* α-MoTe₂, at 3 GPa: r2SCAN+rVV10 change in volume -6.310 %
* CsZnAs (P4/nmm): r2SCAN (remark: doubtful: the gap is so narrow that the bands may be crossed or inverted) calculated smallest direct gap 0.071 eV
* Nb₂Ta₃HfC₃ (P3m1, trigonal): HSE06 (remark: doubtful: it includes the strain energy of another functional's geometry) formation energy -0.72 eV/atom
* Al₆GaBN₈ (F4̄3m, cubic), at 4.5 GPa: r2SCAN (remark: without LO-TO splitting) highest zone-center phonon frequency 814 cm-1